Simulation summary

Compound  System  Functional  Remark  ΔE‡_elec(gas) contribution to ΔG‡ (25 °C) [kJ/mol]  Continuum solvation term of the activation Gibbs energy ΔG‡ at 25 °C [kJ/mol]  Zero-point energy contribution to the Gibbs free energy of activation at 25 °C [kJ/mol]  Thermal enthalpy correction to ΔG‡ (excluding ZPE) at 25 °C [kJ/mol]  Entropy term (-TΔS) of the free energy barrier at 25 °C [kJ/mol]
Si-Br cleavage reaction between the HF2⁻ anion and halogen-etched silicon in aqueous media (cluster model: Si(SiH3)3-Br)  associative attack at 1 molar etchant, with 4 more water molecules included explicitly  ωB97M-V/SMD//B3LYP-D4  this method missed its lab check; rough, as its top isn't a saddle  -81.6  41.6  8.0  4.9  43.3
aqueous cleavage of the Si-O bond of Si(OH)3-OH by water (helped by acetic acid)  associative attack at 1 molar etchant, with 3 more water molecules included explicitly  ωB97M-V/SMD//B3LYP-D4  this method missed its lab check  7.7  14.6  -2.0  -2.5  55.0
aqueous Ge-Si scission with HF2⁻ as the etching species (GeH2(SiH3)-SiH3 cluster for SiGe)  no additional explicit waters, 1 M etchant, direct pathway without adduct formation  ωB97M-V/SMD//B3LYP-D4  this method missed its lab check; with so few waters the barrier may be far off; ωB97M-V's barriers for Ge and SiGe are far above those from measured etch rates  28.2  86.2  -8.3  4.0  29.0
the aqueous oxidation of the Si-H bond of SiH2(SiH3)-H (a cluster model of silicon) by H2O2 with HCl  3 further explicit waters, etchant at 1 mol/L, its parts already together, one-step oxidation  ωB97M-V/SMD//B3LYP-D4  this method missed its lab check; probably too high, as this functional overestimates saddles with a long O-O bond  71.4  35.1  -6.6  2.7  42.4
the aqueous cleavage of the Ge-Ge bond of GeH2(GeH3)-GeH3 (a cluster model of germanium) by HF  2 further explicit waters, etchant at 1 mol/L, direct path with no adduct  ωB97M-V/SMD//B3LYP-D4  this method missed its lab check; ωB97M-V's barriers for Ge and SiGe are far above those from measured etch rates  200.6  -75.9  1.1  1.1  46.2
aqueous oxidation of the Si-C bond of Si(OH)F2-CH3 (a cluster model of a low-k organosilicate) by peracetic acid  stepwise oxidation mechanism, 3 additional explicit waters, etchant concentration 1 mol/L  ωB97M-V/SMD//B3LYP-D4  this method missed its lab check; probably too high, as this functional overestimates saddles with a long O-O bond  103.4  -25.8  4.4  0.4  51.9
Si-Si bond cleavage at SiH(OH)-SiH2 in the ring SiH(OH)(SiH2)4 by OH⁻ in aqueous solution (a-Si cluster model)  associative attack at 1 molar etchant, with 3 more water molecules included explicitly  ωB97M-V/SMD//B3LYP-D4  this method missed its lab check  64.1  -14.7  -14.6  -0.7  0.8